Calculated properties

Compound  Case  Functional  Remark  Result
dehydrated a-SiO$_{2}$ (1.4 free OH nm⁻², strained and exposed Si)  reaction Ru(tmm)(CO)3 → Ru(tmm)(CO)2* + CO (Ru(tmm)(CO)3 = tricarbonyl(trimethylenemethane)ruthenium), 1.45 nm² surface unit cell  HSE06-D3(BJ)//r2SCAN+rVV10  r2SCAN+rVV10 missed its lab check on barriers; a lower path may exist; one patch of a glass that a learned potential made; the slab has a lower form  activation barrier (from the adsorbed state) 1.92 eV; transition-state energy (relative to the separated reactants) 1.15 eV
unsupported (001) thin film of β-phase (C2/m) Ga$_{2}$O$_{3}$ with a thickness of 6 cation layers  2×1 slab with H$_{2}$O adsorbed on both sides, 4 per 37 Å² on each, indexed to a 12.2 × 3.0 × 5.8 Å cell  PBEsol on r2SCAN+rVV10 geometries  not checked against measurements; some molecules are loosely bound and turn easily; sensitive to the arrangement of H  magnitude of the difference between its faces' vacuum levels 0.00 eV
the reaction Ti(CH3CH(CH3)O)N* → TiN* + CH3CH(CH3)O* on N/Ti-terminated TiN(100)  -  RPBE//rev-vdW-DF2  -  activation barrier from the adsorbed reactant 1.63 eV
single H adatom on a WSe$_{2}$ monolayer  -  transition-state theory on HSE06//r2SCAN+rVV10 with r2SCAN+rVV10's prefactor  the same calculation in r2SCAN+rVV10 missed its lab check on barriers  rate per path of hopping in the easiest direction (25 °C) 2.5e-10 s⁻¹; rate per path of hopping in the easiest direction (100 °C) 9.6e-06 s⁻¹; rate per path of hopping in the easiest direction (250 °C) 1.7 s⁻¹; rate per path of hopping in the easiest direction (400 °C) 1500 s⁻¹
amorphous phase of In-Ga-Zn-O with 2:1:3 cation stoichiometry  Zn atom (bonded to 4 O; 3.54 Å from the defect) at an O vacancy (charge +2; the missing O was bonded to 1 In, 1 Ga and 2 Zn; nearest metals Zn at 2.1 Å, Zn at 2.1 Å, In at 2.4 Å, Ga at 2.6 Å and In at 3.0 Å)  r²SCAN  not checked against measurements; a learned potential made the glass; without the cell's charged background, about 0.2 eV higher per unit of positive charge; with the core hole its sign may differ  initial-state Zn 1s binding-energy shift (relative to its element's mean in the defect-free film) 0.07 eV; initial-state Zn 1s binding-energy shift (relative to the same atom without the defect) 0.10 eV
the gas-phase reaction MgEtCl → MgCl + Et  -  a collision-limit estimate on CCSD(T)//PBE0-D3(BJ)  not checked against measurements  log10 of an upper bound on the high-pressure rate constant in s⁻¹ (200 °C) -8.0; log10 of an upper bound on the high-pressure rate constant in s⁻¹ (300 °C) -3.4; log10 of an upper bound on the high-pressure rate constant in s⁻¹ (400 °C) -0.2
gas-phase ion-pair formation e⁻ + InMe(OSiMe3) → In(OSiMe3)⁺ + CH3⁻ + e⁻  -  B2GP-PLYP-D3(BJ)//ωB97X-D3(BJ)  not checked against measurements  thermochemical threshold energy at 0 K 8.95 eV
amorphous oxide of Ga and Zn in the atomic ratio 5:1  O atom (bonded to 2 Ga and 1 Zn; 3.20 Å from the defect) at interstitial H (charge +1; as a hydroxyl; nearest metals Ga at 2.3 Å, Ga at 2.4 Å, Zn at 2.4 Å, Ga at 2.7 Å and Ga at 2.8 Å)  HSE06 on r2SCAN geometries  such values missed their lab check; a learned potential made the glass  quadrupole coupling C_Q of ¹⁷O 5.77 MHz